compound & symmetry & theory & remark & result \\
\hline
orthorhombic LaMgON & Pca2$_1$, #29 & r2SCAN meta-GGA & signs depend on the cell's orientation & Pockels tensor component r$_{13}$ 3.50 pm/V; Pockels tensor component r$_{51}$ 3.19 pm/V; Pockels tensor component r$_{33}$ 2.99 pm/V; Pockels tensor component r$_{23}$ 2.52 pm/V; Pockels tensor component r$_{42}$ 0.38 pm/V \\
half-Heusler TiCoSb & F-43m & r2SCAN meta-GGA & signs depend on the cell's orientation & Pockels tensor component r$_{41}$ -1.31 pm/V \\